First-principles data

## 4H-SiC (P6_3mc, hexagonal), interstitial N adjacent to a substitutional N impurity at the C site, 4H, q = 0, C site (4 × Si at 1.88–1.90 Å)
r²SCAN results
remark: such values missed their lab check
mean C 1s BE shift vs. defect-free bulk in the initial-state approximation (2 atoms 3.0 Å from the defect centre, lower-valued of 2 groups at this distance): 0.03 eV
mean C 1s BE shift vs. defect-free bulk in the initial-state approximation (2 atoms 3.0 Å from the defect centre, higher-valued of 2 groups at this distance): 0.26 eV
C 1s binding energy shift relative to defect-free bulk in the initial-state approximation (single atom 3.1 Å from the defect centre): 0.33 eV
C 1s BE(defective) − BE(pristine), initial state only, single atom, 4th highest value of 4 kinds of site at 3.2 Å from the defect centre: -0.33 eV
mean initial-state C 1s binding energy shift from the pristine crystal for 3 atoms at 3.2 Å from the defect centre, 3rd highest in value of 4 inequivalent sets there: -0.22 eV
initial-state C 1s core-level shift (ΔBE) from pristine bulk for one atom in the shell 3.2 Å from the defect center, ranked 2nd of the shell's 4 site classes by decreasing value: -0.18 eV